Simulation summary

Task: estimate the linear response in PBEsol result for BiCdBa2 (Fm-3m, No. 225).
Answer: electron-phonon coupling constant λ 0.90

Q: What does r2SCAN give for Sr2ZnTeO6 (I4/m)?
A: The net magnetic moment μ is 0.00 μB per atom.

Task: estimate the r2SCAN result for ZnBaAsH (P4/nmm, No. 129).
Answer: calculated Kane energy parameter of the lowest vertical band-to-band transition 0.00 eV and calculated absorption onset relative to the band gap 1.38 eV

Q: What does r2SCAN give for α-Al3Y?
A: The ρph(300 K) along the best-conducting direction (r2SCAN) is 9.52 μΩ cm, the resistivity anisotropy ρ_max/ρ_min (r2SCAN) is 2.44, the ρph(77 K) from Ziman's formula with r2SCAN is 1.76 μΩ cm, the temperature coefficient of resistivity (TCR) due to electron-phonon scattering at 300 K, calculated with r2SCAN is 0.39 % per K, the electron transport lifetime τtr at 300 K (Drude model, r2SCAN) is 15.7 fs and the plasma energy ħω_p (r2SCAN) is 4.45 eV.

Task: estimate the isotropic Eliashberg theory in r2SCAN result for InRhRuTi (F-43m, No. 216).
Answer: superconducting critical temperature Tc (isotropic Migdal–Eliashberg, r2SCAN) 0.0 K

Experimentally, BeS (F-43m) has a band gap of 5.5 eV.
Q: What does HSE06 give for BeS (P42/mnm)?
A: The calculated band gap Eg is 4.28 eV.

Task: estimate the r2SCAN result for Bi4Rh6Sr (P-6m2, No. 187).
Answer: heat of formation -0.23 eV/atom

Q: What does r2SCAN, of the electrons alone, at long wavelengths give for K2Na(BF4)3 (P-3c1)?
A: The optical birefringence is 0.005 and the refractive index is 1.314.

Q: What does Boltzmann transport at a constant relaxation time (r2SCAN's bands fitted to HSE06's, with spin-orbit coupling) give for CuYTe2 (P3m1, No. 156) (temperature: 600, bands: hse06, doping: 20)?
A: The constant-relaxation-time thermoelectric power for 10²⁰ holes/cm³ at 600 K is 128 μV K⁻¹, the conductivity effective mass at a hole concentration of 10²⁰ cm⁻³ and 600 K is 0.39 m₀, the p-type Fermi surface complexity factor Nv*K* at 10²⁰ cm⁻³ and 600 K is 1.6, the p-type PF_max (600 K, τ = 10 fs) is 12.1 μW/(cm K²), the (S²σ)_max for hole doping along the highest-PF axis (CRTA, τ = 10 fs, T = 600 K) is 12.7 μW/(cm K²) and the best-to-worst-axis S²σ ratio at 600 K, at the hole concentration that maximizes the best-axis S²σ is 1.1.

Q: What does a calculation of effective masses (r2SCAN on HSE06+D3's structure, without spin-orbit coupling) give for Lu2CBr2 (P-3m1, No. 164)?
A: The hole effective mass in the lightest direction is 1.12 m₀, the mh* along the heaviest direction is 10.22 m₀, the energy separation to the next band at the valence band maximum is 0.00 eV, the minimum energy separation to the next conduction band for states near the CBM is 3.65 eV and the closest approach in energy of the top valence band to the next lower band around the VBM is 0.00 eV.

Task: estimate the r2SCAN+rVV10 with independent particles and HSE06's gap result for MgCuBO3 (P2_1/m, No. 11).
Answer: independent-particle electronic dielectric constant 4.03, spread of the absorption onset energy E_onset between polarisations 1.42 eV, theoretical maximum solar cell efficiency for a film 500 nm thick 2.1 % and optical absorption coefficient α at 589 nm 0.00 per μm

Q: What does r2SCAN give for RbCo2As2 (I4/mmm)?
A: The bandwidth of hyperbolic dispersion is 0.05 eV, the chroma in the L*a*b* color space is 12, the L* is 68, the CIE a* is 12, the yellowness (b*) is 2 and the lowest plasma energy Ep over electric-field directions is 1.37 eV.